When Lu on Hf's site next to interstitial Cu in monoclinic HfO2 (P21/c) (charge -1, spin 1/2, about C1 symmetry, nucleus: Lu with 7 O at 2.20 to 2.31 Å and 1 Cu at 2.64 Å, part of the defect, 2.64 Å from the atom with the most spin) is calculated with DD-PBE0 on HSE06 geometries (remark: this charge is never the stable one), the net unpaired spin inside the atomic Voronoi polyhedron is 0.001 electrons.
We ran DD-PBE0 on HSE06 geometries on Mo_Si in zinc-blende carborundum (3C polytype, charge +1, spin 1/2, about D2d symmetry, nucleus: Mo with 4 C at 1.98 Å, part of the defect and with the most spin) and found that its net unpaired spin inside the atomic Voronoi polyhedron is 0.764 electrons.